Computed values

Calculations on substitutional Cd in c-elemental silicon (charge +1, spin 3/2, about Td symmetry, nucleus: Si with 4 Si at 2.35 to 2.36 Å, 9.73 Å from the atom with the most spin, mean of 12 alike) with HSE06 (remark: the isotropic part lacks core polarization) yield an A_iso(²⁹Si) of -0.34 MHz and a silicon-29 dipolar hyperfine coupling constant (A∥ − A_iso)/2 of -0.47 MHz.
Calculations on a Si-site vacancy in 3C-carborundum (F-43m) (3C polytype, charge -1, spin 3/2, about Td symmetry, nucleus: Si with 4 C at 1.88 to 1.89 Å, 3.58 Å from the atom with the most spin, mean of 6 alike) with HSE06 (remark: the isotropic part lacks core polarization) yield an A_iso(²⁹Si) of 0.48 MHz and a silicon-29 dipolar hyperfine coupling constant (A∥ − A_iso)/2 of -0.12 MHz.
With PBEsol on HSE06 geometries, we obtain for B on Si's site next to N on O's site in α-quartz SiO2 (P3221) (charge -1, spin 1/2, about C1 symmetry, nucleus: Si with 4 O at 1.58 to 1.63 Å, 3.71 Å from the atom with the most spin) (remark: the isotropic part lacks core polarization) an A_iso(²⁹Si) of -2.19 MHz and a silicon-29 dipolar hyperfine coupling constant (A∥ − A_iso)/2 of -0.64 MHz.
With PBEsol on HSE06 geometries, we obtain for interstitial H neighboring a C dopant on a Si site in zinc-blende Si0.5Ge0.5 (an ordered alloy, charge 0, spin 1/2, about C3v symmetry, nucleus: Si with 4 Ge at 2.35 to 2.40 Å, 2.35 Å from the atom with the most spin, mean of 3 alike) (remark: the isotropic part lacks core polarization) an A_iso(²⁹Si) of 8.49 MHz and a silicon-29 dipolar hyperfine coupling constant (A∥ − A_iso)/2 of 0.77 MHz.